| Compound | Symmetry | Functional | ⟨V_Bader⟩(Ca) [Å3] | ⟨V_Bader⟩(Cu) [Å3] | ⟨V_Bader⟩(O) [Å3] | ⟨V_Bader⟩(Br) [Å3] |
|---|---|---|---|---|---|---|
| tetragonal Ca2Cu3O4Br2 | I4/mmm | r2SCAN+U | 13.1 | 11.3 | 12.8 | 36.8 |